Simulation summary

With r2SCAN+rVV10, we obtain for TiU3Rb3S8 (R-3m, rhombohedral) an electric field gradient (EFG) Vzz at rubidium nuclei of -6.87 ×10²¹ V/m², an electric field gradient asymmetry η at the rubidium nucleus of 0.41, a modulus of the rubidium nuclear quadrupole coupling e²Qq/h of 22.2 MHz, a highest-frequency Rb NQR line of 11.4 MHz, an electric field gradient (EFG) Vzz at titanium nuclei of 2.16 ×10²¹ V/m² and an electric field gradient asymmetry η at the titanium nucleus of 0.00.